Within HSE06 on r²SCAN geometries, a Ga atom (bonded to 5 O; 3.83 Å from the defect) at an O vacancy holding one H (charge +1; as H on metal; the missing O was bonded to 3 In; nearest metals In at 1.9 Å, In at 2.2 Å, In at 2.3 Å, Ga at 2.9 Å and Ga at 3.5 Å) in amorphous InGaZnO4 (cooled at 3 K/ps) (remark: such values missed their lab check; a learned potential made the glass) is found to have a quadrupole coupling C_Q of ⁷¹Ga of 5.0 MHz.